First-principles data

Formula  Space group  Method  Heat of formation [eV/atom]
CaLa2Ru  P4/mmm  HSE06  -0.16
SrCuIn3  I4mm  WC  -0.32